Task: estimate the rev-vdW-DF2 result for CH₃N(CH₂)NH₂(ads) → CH₂N(CH₂)NH₂(ads) + H(ads) on the Ir(111) surface (remark: this method missed its lab check).
Answer: activation barrier from the adsorbed reactant 0.75 eV

Q: What does ωB97M-V//ωB97X-D3(BJ) give for the gas-phase dissociative ionization e⁻ + Ge(allyl)Me3 → GeMe3⁺ + allyl + 2 e⁻ (remark: not checked against measurements)?
A: The thermochemical threshold energy at 0 K is 9.02 eV.

Task: estimate the a collision-limit estimate on CCSD(T)//PBE0-D3(BJ) with Lindemann falloff result for the gas-phase reaction CH3C(CH3)2CH3 → CH3C(CH3)CH3 + CH3 (remark: not checked against measurements).
Answer: log10 of an upper bound on the rate constant in s⁻¹ (300 °C, in 100 Pa of N2) -12.7

Task: estimate the ωB97X-D3(BJ) result for the transition state of the gas-phase silylation BBr3 + Si2H6 → BBr2SiH3 + SiH3Br (singlet path).
Answer: Si-Br distance (forming bond) 2.71 Å and Si-Br Mayer bond order (forming bond) 0.33

Task: estimate the r2SCAN+rVV10 result for lone Ga adatom on a suspended h-BN sheet, one layer thick, with one SW defect (where it lands from above) (remark: the atom heals the defect).
Answer: Bader charge of Ga 0.32 e, Hirshfeld moment of Ga 0.42 μB, net spin moment 1 μB, shortest Ga-B distance 2.49 Å and shortest Ga-N distance 2.56 Å

Q: What does ωB97M-V/SMD//B3LYP-D4 give for Si-C bond oxidation by H₂O₂(aq) (low-k organosilicate, cluster model Si(OSiH₃)₃-CH₃) (3 further explicit waters, etchant at 1 mol/L, multistep oxidation) (remark: this method missed its lab check; probably too high, as this functional overestimates saddles with a long O-O bond)?
A: The Gibbs energy barrier at 25 °C (largest rise from the reactants or any minimum reached first) is 177.3 kJ/mol, the log10 of the Eyring rate per bond in s⁻¹ (25 °C, 1 mol/L of etchant) is -18.3 and the log10 of the second-order Eyring rate constant per bond in L mol⁻¹ s⁻¹ (25 °C, dilute limit) is -18.3.

Q: What does BEEF-vdW on rev-vdW-DF2 geometries give for an ordered monolayer of the amine C6H7N (R-NH2 → RNH2*, R = phenyl) on pristine (001) facet of monoclinic-phase WO₃ (1.84 molecules per nm², 1 per cell) (remark: not checked against measurements)?
A: The reaction energy per molecule (from the uncoated surface and the gas, negative if favourable) is -1.04 eV.

Task: estimate the transition-state theory on optB88-vdW//r2SCAN+rVV10 result for tetrakis(dimethylamido)hafnium adsorbed on a full inhibitor layer of methanesulfonic acid (bound by MeSO3H + OH* → CH3SO3* + H2O; 4.2 per nm²), less one molecule per cell, on amorphous HfO₂ surface bearing 6.7 OH groups per nm² (1.19 nm² cell, gas at 10 Pa) (remark: not checked against measurements; one patch of a glass that a learned potential made; the reference layer relaxed to a lower form; with estimated vibrations).
Answer: log10 of the equilibrium fractional coverage by the intact molecule, ignoring reactions (250 °C) -5.4

Q: What does PBE0-D3(BJ)//ωB97X-D3(BJ) give for the dissociative (e,2e) reaction of gas-phase WCl₂Br₃ leading to neutral WClBr₃ and the Cl⁺ ion (remark: not checked against measurements)?
A: The thermochemical threshold energy at 0 K is 15.69 eV.

Task: estimate the harmonic transition-state theory on optB88-vdW//rev-vdW-DF2 result for the reaction CH3CH2C(O)CHCHCHC* → CH3CH2C(O)CHCCHC* + H* on Ru(0001) (remark: the same calculation in rev-vdW-DF2 missed its lab check on barriers).
Answer: log10 of the forward rate constant in s⁻¹ (200 °C) 10.3, log10 of the forward rate constant in s⁻¹ (300 °C) 10.8, log10 of the forward rate constant in s⁻¹ (400 °C) 11.2 and log10 of the backward rate constant in s⁻¹ (300 °C, per site at unit coverages) 8.1

Task: estimate the LAK on r2SCAN geometries result for titanium-doped SnO₂ (space group P42/mnm) with 6.25% of the tin substituted (1.7×10²¹ dopant atoms/cm³) (periodic array of neutral dopants, at the undoped r2SCAN lattice, no spin-orbit coupling) (remark: the same calculation in HSE06 missed its lab check).
Answer: calculated change in the band gap on doping (between the host-like band edges) 0.151 eV

Task: estimate the LAK on r2SCAN geometries result for an O atom (bonded to 1 Ga and 2 Zn; 3.25 Å from the defect) at an O vacancy (charge 0; the missing O was bonded to 1 In and 2 Zn; nearest metals Zn at 1.6 Å, Zn at 1.7 Å, In at 1.9 Å, Zn at 3.0 Å and Zn at 3.0 Å) in a-InGaZnO (In:Ga:Zn = 1:3:6) (remark: such values missed their lab check; a learned potential made the glass).
Answer: quadrupole coupling C_Q of ¹⁷O 5.63 MHz